First-principles data

RPA, on RPBE's structures predicts that the (0 0 1) HfRh4In3 surface [P4/mmm] (sites: 1) has an O adsorption energy (RPA) of 0.89 eV, an OH adsorption energy (RPA) of 0.10 eV and an adsorption energy difference (O minus OH) in the random phase approximation of 0.79 eV. RPA, on RPBE's structures gives the (1 1 0) FeAl surface [P4/mmm] (sites: 1) an O adsorption energy (RPA) of -1.00 eV. RPA, on RPBE's structures gives the (11-23) surface of Pr2Rh3Ge [R-3m] an O adsorption energy (RPA) of -2.02 eV. RPA, on RPBE's structures predicts that the (10-10) SmRh2Zn3 surface [P6/mmm] has an O adsorption energy (RPA) of -2.53 eV. RPA, on RPBE's structures predicts that the (111) surface of TaWB2 [Amm2] (sites: 1) has an O adsorption energy (RPA) of -1.25 eV. RPA, on RPBE's structures gives the (0 0 1) LiPd2Ag3 surface [P4/mmm] (sites: 1) an O adsorption energy (RPA) of 1.61 eV, an OH adsorption energy (RPA) of 0.28 eV and an adsorption energy difference (O minus OH) in the random phase approximation of 1.33 eV.